At the PBEsol level, the band of the O-H stretch of weakly hydrogen-bonded OH bonded to Si (one mode per cell) at the reacting site after the step O-H* + SiH3(NiPr2) → O-SiH3* + HNiPr2 on amorphous SiO2 with 4.1 OH per nm² (1.5 nm² cell) (remark: not checked against measurements; one small patch, and a learned potential made the glass; the product may have lower forms; rough, from few k-points) shows an in-plane infrared intensity Ix + Iy per cell of 850 km/mol.